crystal; symmetry; system; method; remark; E_surf [J/m^2]; experiment
Nb6NiCu; No. 139; (1 0 0) surface, 9.3-Å-thick slab; DFT-PBEsol; -; 2.3; -
barium tungsten oxide (BaWO4); No. 11; (0 0 1) surface, 21.8-Å-thick slab; SOGGA; doubtful: it includes the strain energy of another functional's geometry; 0.4; -
MgHf5N6; No. 12; (0 1 0) surface, 14.2-Å-thick slab; vdW-DF2; doubtful: it includes the strain energy of another functional's geometry; 2.6; -
yttrium selenide fluoride (YSeF); No. 194; (11-20) surface, 9.9-Å-thick slab; vdW-DF2; doubtful: it includes the strain energy of another functional's geometry; 0.7; -
MgCd2STe2; No. 156; (11-20) surface, 6.6-Å-thick slab; DFT-HSE06; -; 0.3; -
Ag2HgGeS3Se; No. 8; (0 1 0) surface, 11.9-Å-thick slab; DFT-r2SCAN; -; 0.3; -
Si2CGe; No. 42; (1 1 0) surface, 8.1-Å-thick slab; DFT-PBEsol; -; 1.2; -
NbW2Ge2Si4; I4mm; (110) surface, 4.6 Å film; HISS; doubtful: it includes the strain energy of another functional's geometry; 2.3; -
UCuGe; P-6m2; (11-20) surface, 10.2 Å film; DFT-PBEsol; -; 1.7; -
A15 elemental iron; No. 223; (0 0 1) surface, 11.6-Å-thick slab; DFT-r2SCAN; -; 2.4; Fe (bcc, Im-3m): mean surface energy 2.1 J/m²
RuPtNiAl3; P4mm; (110) surface, 4.3 Å film; DFT-PBEsol; -; 2.0; -
RbCl3; No. 2; (1 0 0) surface, 22.0-Å-thick slab; DFT (LDA); doubtful: it includes the strain energy of another functional's geometry; 0.1; -
copper sesquioxide (Cu2O3); No. 43; (0 1 0) surface, 5.9-Å-thick slab; DFT-HSE06; -; 1.3; -
In5Cl3I2; No. 12; (0 1 0) surface, 7.2-Å-thick slab; DFT (LDA); doubtful: it includes the strain energy of another functional's geometry; 0.2; -
Fe7Pt6; No. 166; (10-11) surface, 8.1-Å-thick slab; MEAM (force field); -; 2.4; -
Cs2Li3Br5; C2/m; (010) surface, 8.7 Å film; DFT-r2SCAN; -; 0.2; -
YNbSn; P4/nmm; (100) surface, 8.3 Å film; HISS; doubtful: it includes the strain energy of another functional's geometry; 1.6; -
BaIrAlO6; No. 149; (11-20) surface, 10.1-Å-thick slab; HSEsol; doubtful: it includes the strain energy of another functional's geometry; 0.7; -
CaMgCu; P4/nmm; (100) surface, 4.2 Å film; PET-OMat-S (machine-learned potential); -; 0.6; -
FeNi4Al; No. 12; (1 0 0) surface, 3.8-Å-thick slab; MACE-MPA-0 (machine-learned potential); -; 2.4; -
InAl3As2Sb2; No. 160; (11-20) surface, 8.5-Å-thick slab; r2SCAN+D3(BJ)-ATM; -; 0.7; -
In4Bi; C2/m; (001) surface, 11.0 Å film; DFT-HSE06; doubtful: it includes the strain energy of another functional's geometry; 0.4; -
CsVSe2; No. 15; (0 0 1) surface, 5.3-Å-thick slab; PBEsol+SOC; doubtful: it includes the strain energy of another functional's geometry; 0.5; -
Mo2Ru3Ni; P3m1; (11-20) surface, 5.4 Å film; r2SCAN+rVV10; -; 3.2; -
CuZn2Al; No. 59; (1 0 0) surface, 6.4-Å-thick slab; HISS; doubtful: it includes the strain energy of another functional's geometry; 0.7; -
Ra2GeO4; No. 139; (0 0 1) surface, 20.0-Å-thick slab; DFT-r2SCAN; -; 0.3; -
Na2CdSiSe4; No. 82; (1 0 0) surface, 13.4-Å-thick slab; PET-MAD-S 1.6 (machine-learned potential); -; 0.3; -
BeCdSe2; No. 33; (1 0 0) surface, 6.7-Å-thick slab; PET-OMat-S (machine-learned potential); -; 0.3; -
La2CoAlO6; No. 148; (11-20) surface, 5.4-Å-thick slab; DFT-r2SCAN; -; 1.4; -
SrPdP; I41md; (100) surface, 6.3 Å film; DFT-PBEsol; -; 1.2; -
YNbSi; No. 129; (1 0 0) surface, 7.9-Å-thick slab; DFT (LDA); doubtful: it includes the strain energy of another functional's geometry; 2.1; -
TiNi4; No. 87; (1 1 0) surface, 15.9-Å-thick slab; MEAM (force field); -; 2.1; -